Calculated properties

Crystal, Symmetry, System, Theory, Defect formation enthalpy ΔHf [eV]
MgTi3C, Pm-3m, "neutral C vacancy, 40-atom cell, from the pure elements", PBEsol, 2.84